First-principles data

When Re2CoN (P-6m2, No. 187) is calculated with r2SCAN meta-GGA, the heat of formation is 0.2 eV/atom.